DFT results

We ran PBEsol on Sn at the Ir(111)/α-quartz SiO₂(0001) coincidence interface with O-terminated SiO₂ (one solute per 0.83 nm² of interface, lattice-matched at 13:4 surface cells with a 13.9° twist, mismatch strain of -0.4% and -0.4% taken up by SiO₂) (remark: not checked against measurements; an idealized interface, with no sites tried inside the SiO2; the partner has distorted) and found that its segregation energy from a substitutional site in bulk Ir (negative if bound) (most stable site) is -1.99 eV.
When W at the Σ7 (321)[-111] symmetric tilt grain boundary in fcc Ir (one solute atom per 0.83 nm²) is calculated with RPBE (remark: the same calculation in r2SCAN missed its lab check), the segregation energy from a substitutional site in bulk Ir (negative if bound) (most stable site) is -0.01 eV.
When Cu at the Ir(111)/TaN(0001) coincidence interface with N-terminated WC-type TaN (one solute per 1.02 nm² of interface, lattice-matched at 16:13 surface cells with a 13.9° twist, mismatch strain of 2.7% and 2.7% taken up by TaN) is calculated with RPBE (remark: not checked against measurements; an idealized interface, with no sites tried inside the TaN), the segregation energy from a substitutional site in bulk Ir (negative if bound) (most stable site) is -0.69 eV.
When Co at the coincidence interface of Ir(111) with TiN(001) (one solute atom per 1.02 nm², matched at 16:11 surface cells, rotated by 4.3°, TiN strained by 3.6% and 0.3%) is calculated with r²SCAN (remark: not checked against measurements; an idealized interface, with no sites tried inside the TiN), the segregation energy from a substitutional site in bulk Ir (negative if bound) (most stable site) is -0.17 eV.
When Mg at the coincidence interface of Ir(111) with Si-terminated 3C-SiC(111) (substituting on the most compressed Ir site, one solute atom per 0.77 nm², matched at 4:3 surface cells, rotated by 30°, SiC strained by 1.9% and 1.9%) is calculated with r²SCAN (remark: not checked against measurements; an idealized interface, with no sites tried inside the SiC), the segregation energy from a substitutional site in bulk Ir (negative if bound) is 0.00 eV.
When W at the coincidence interface of Ir(111) with bcc Ta(110) (substituting on the most compressed Ir site, one solute atom per 0.77 nm², matched at 6:5 surface cells, rotated by 19.5°, Ta strained by 0.8% and -1.3%) is calculated with r²SCAN (remark: not checked against measurements; an idealized interface, with no sites tried inside the Ta), the segregation energy from a substitutional site in bulk Ir (negative if bound) is 0.16 eV.